## LaPt4AuGa2 (R-3m), at the lattice parameters of LaPt4CuGa2
DFT-PBEsol results
calculated band gap: 0.00 eV

## Zr2VS4Se2 (P3m1), at 6 GPa
HSE06+D3(BJ) results
calculated band gap: 0.00 eV

## LaInHgSe3 (Cmcm)
DFT-PBEsol results
calculated band gap: 0.74 eV

## MgHf2Ni4Al (P-3m1)
DFT-PBEsol results
calculated band gap: 0.00 eV